hexagonal HgO (space group P3$_{1}$21, trigonal) | DFT-LDA (remark: doubtful: it includes the strain energy of another functional's geometry) | ΔE relative to Pnma: 2.85 meV atom⁻¹
Li2TaNbO6 (space group P4/m) | mBJ (remark: doubtful) | hole effective mass m$_{h}$* harmonically averaged over directions: 1.998 m_0